Simulation summary

compound & case & functional & remark & donor ionization energy (0/1+) [eV] & (1-/0) CTL below the CBM [eV] & (0/1+) CTL above the VBM [eV] & acceptor ionization energy (1-/0) [eV] \\
\hline
N_O defect in amorphous InGaZnO4 & O site originally coordinated by Ga (1.82 Å), Zn (2.01 Å) and In (2.11 Å) & r2SCAN & a learned potential made the glass; not checked against measurements, and a related check on crystals missed; a single hole may be bound too weakly; one site in one model & 0.63 & 0.94 & 0.62 & 0.31 \\